First-principles data

When the (110) surface of YSc4 [I4/mmm] (7.0 Å film) is calculated with LDA (remark: doubtful: it includes the strain energy of another functional's geometry), the surface energy is 1.18 J/m².

We ran HSE06 on the (100) surface of TlCs$_2$Cl$_5$ [I4mm, no. 107] (7.7 Å film) and found that its ionization energy is 8.01 eV.

We ran HSE06 on a neutral missing In atom ($\mathrm{V_{In}}$) (next to 1 S and 3 Te) in ordered InGaS$_{0.5}$Te$_{2.5}$ [Cm, no. 8] (30-atom cell) and found that its theoretical widest gap near the Fermi level is 0.834 eV and its theoretical gap between filled and empty levels is 0.000 eV.

We ran r²SCAN on a neutral In-on-Al antisite defect ($\mathrm{In_{Al}}$) (5-fold site) in Al$_2$InSc$_3$N$_6$ [Cm, no. 8] (36-atom cell, from the pure elements) and found that its formation energy is 2.98 eV.